Sn3SiO8 in C2/m was studied in GGA-PBE, where its ⟨d_NN⟩ (Si site, 6-fold coordination) equals 1.848 Å.